Computed values

[DD-r2SCAN] cubic Y2O3, Bi_Y center, yttrium site having 6 oxygen neighbours, mean distance 2.28 Å, excess of spin-up over spin-down worth 0 μB at charge -2 and 1 μB at charge -3, charge -3 relaxed to a metastable form (remark: one charge is never the lowest (negative U); such barriers missed their lab check, and real ones can be far lower): classical capture barrier from the configuration-coordinate curves (electron capture at charge -2) = 0.20 eV
[HISS] beta-Ga2O3 (C2/m), Ir on Ga's site, on the Ga site with 6 O neighbours at a mean 2.00 Å, net spin 1 μB at charge +1 and 0 μB at charge 0 (remark: the host also self-traps holes; from an extrapolated curve; such barriers missed their lab check, and real ones can be far lower): classical capture barrier from the configuration-coordinate curves (hole capture at charge 0) = 1.24 eV
[HISS] monoclinic HfO2, (La_Hf + C_O) complex, oxygen site having 3 hafnium neighbours, mean distance 2.08 Å, excess of spin-up over spin-down worth 1 μB at charge +2 and 2 μB at charge +1, charge +2 relaxed to a metastable form (remark: it has rearranged away from the named sites; one charge is never the lowest (negative U); such barriers missed their lab check, and real ones can be far lower): classical capture barrier from the configuration-coordinate curves (electron capture at charge +2) = 0.78 eV, Marcus capture barrier (electron capture at charge +2) = 0.81 eV
[DD-r2SCAN] w-AlN, (V_N + Hf_Al) complex, spin magnetic moments of 1 and 0 μB in charge states -1 and -2, respectively (remark: such barriers missed their lab check, and real ones can be far lower): classical capture barrier from the configuration-coordinate curves (electron capture at charge -1) = 0.11 eV, Marcus capture barrier (electron capture at charge -1) = 0.10 eV
[DD-r2SCAN] diamond cubic Si (Fd-3m), (N_Si + Ge_Si) complex, spin magnetic moments of 0 and 1 μB in charge states +1 and 0, respectively (remark: the carrier changes its orbital on the way; such barriers missed their lab check, and real ones can be far lower): classical capture barrier from the configuration-coordinate curves (hole capture at charge 0) = 0.00 eV
[HSE06] baddeleyite (ZrO2), Mg_Zr center, spin magnetic moments of 1 and 0 μB in charge states +1 and 0, respectively (remark: the same atoms are lower as another defect; such barriers missed their lab check, and real ones can be far lower): classical capture barrier from the configuration-coordinate curves (electron capture at charge +1) = 1.60 eV
[r2SCAN] ordered Hf0.5Zr0.5O2 (Pc), Zn_Hf center, spin magnetic moments of 0 and 1 μB in charge states 0 and -1, respectively (remark: one charge is never the lowest (negative U); one vibration describes it poorly; from an extrapolated curve; such barriers missed their lab check, and real ones can be far lower): classical capture barrier from the configuration-coordinate curves (electron capture at charge 0) = 0.01 eV
[r2SCAN] wurtzite GaN, (Zn_Ga + Mg_Ga) complex, spin magnetic moments of 2 and 1 μB in charge states 0 and -1, respectively (remark: depends on the cell's size; such barriers missed their lab check, and real ones can be far lower): classical capture barrier from the configuration-coordinate curves (hole capture at charge -1) = 0.00 eV, Marcus capture barrier (hole capture at charge -1) = 0.00 eV
[HISS] alpha-quartz SiO2 (P3221), (Sn_Si + S_O) complex, spin magnetic moments of 1 and 0 μB in charge states +1 and 0, respectively (remark: such barriers missed their lab check, and real ones can be far lower): classical capture barrier from the configuration-coordinate curves (hole capture at charge 0) = 0.20 eV, Marcus capture barrier (hole capture at charge 0) = 0.12 eV
[DD-r2SCAN] A-La2O3, Cr_La center, spin magnetic moments of 2 and 3 μB in charge states +1 and 0, respectively (remark: the host also self-traps holes; from an extrapolated curve; such barriers missed their lab check, and real ones can be far lower): classical capture barrier from the configuration-coordinate curves (hole capture at charge 0) = 0.36 eV
[HSE06] 4H-SiC, (Ti_Si + Mg_Si) complex, kk configuration on Si sites, total magnetic moment 2 μ_B for q = 0 and 1 μ_B for q = -1 (remark: the spin is unsure; from an extrapolated curve; such barriers missed their lab check, and real ones can be far lower): classical capture barrier from the configuration-coordinate curves (hole capture at charge -1) = 0.12 eV
[HSE06] β-Si3N4, Ta_i center, spin magnetic moments of 2 and 3 μB in charge states +3 and +2, respectively (remark: such barriers missed their lab check, and real ones can be far lower): classical capture barrier from the configuration-coordinate curves (hole capture at charge +2) = 0.02 eV, Marcus capture barrier (hole capture at charge +2) = 0.02 eV
[HSE06] alpha-Al2O3 (R-3c), interstitial Fe, net spin 1 μB at charge -1 and 2 μB at charge -2 (remark: one charge is never the lowest (negative U); the spin is unsure; a lower electronic state was found; the carrier changes its orbital on the way; one vibration describes it poorly; from an extrapolated curve; such barriers missed their lab check, and real ones can be far lower): classical capture barrier from the configuration-coordinate curves (electron capture at charge -1) = 0.57 eV, Marcus capture barrier (electron capture at charge -1) = 0.17 eV
[HSE06] bixbyite In2O3 (Ia-3), (F_i + V_In) complex, indium site having 6 oxygen neighbours, mean distance 2.19 Å, excess of spin-up over spin-down worth 2 μB at charge 0 and 1 μB at charge -1 (remark: the same atoms are lower as another defect; one charge is never the lowest (negative U); the host also self-traps holes; from an extrapolated curve; such barriers missed their lab check, and real ones can be far lower): classical capture barrier from the configuration-coordinate curves (hole capture at charge -1) = 0.14 eV, Marcus capture barrier (hole capture at charge -1) = 0.05 eV